Compound, System, Theory, Remark, Adsorption energy (negative if bound) [eV]
InMe3 adsorbed on α-cristobalite SiO2(101) with 4.9 Si-CH3 per nm², molecularly adsorbed at 0.61 per nm², ωB97M-V//r2SCAN+rVV10, not checked against measurements, -0.55